## RuCo4Al5 in P4/mmm
optB88-vdW results
density of states within about 0.2 eV of the Fermi level: 0.374 states/eV per atom